First-principles data

We ran r2SCAN meta-GGA on Rh3PtSn (space group P-1) and found that its ρλ along the worst axis is 15.3 ×10⁻¹⁶ Ω m² and its transport spin polarization is 10 %.
We ran r²SCAN+U on Ca6Co3ScO12 (space group C2) and found that its splitting between the top valence band and the next same-spin band is 0.00 eV.